Simulation summary

RPBE gives the (001) surface of Hf17Ge18 (P21) an adsorption energy of H by RPBE of -0.30 eV, an adsorption energy of N by RPBE of -0.92 eV and an adsorption energy of H less that of N by RPBE of 0.63 eV.

r2SCAN+U predicts that LiCuWO4 (R-3) has a density of 5.38 g/cm³ and an energy above competing phases of 88 meV/atom.

r2SCAN+U gives Cu2ZnO4 (I41/amd) a shear modulus of 40 GPa and a Young's modulus of 106 GPa.

PBEsol gives Zr3Pt3Sb4 (I-43d) (compare: mixture) a volume in PBEsol of 20.55 Å³ per atom and a formation energy in PBEsol of -0.850 eV per atom.

HSE06 gives MgBeAlF7 (P21/c) a calculated least direct gap of 9.39 eV, a density of 2.04 g/cm³ and an energy above competing phases of 48 meV/atom.

r2SCAN gives chalcopyrite MgGeP2 an energy of formation of -0.40 eV per atom.

a hydrogen-like model (on r2SCAN+rVV10's band mass) gives interstitial H in Ag2HgGeSe2S2 (C2) (remark: a hydrogen-like estimate) a defect's deepest level, from the nearer band edge of 0.01 eV and a defect's donor level, below the conduction-band bottom of 0.01 eV.

r2SCAN+U gives AuVO4 (C2/c) a calculated least direct gap of 2.18 eV.

r2SCAN gives Zr3Se (P42/n) an energy of formation of -0.79 eV per atom.

RPBE predicts that Nb4Al (Fmmm) has an adsorption energy of O by RPBE of -1.87 eV.

r2SCAN predicts that RbNaCuP (Pmmn) has an energy of formation of -0.35 eV per atom.

HSE06+D3 gives AlSI (Pca21) a calculated band gap of 3.97 eV.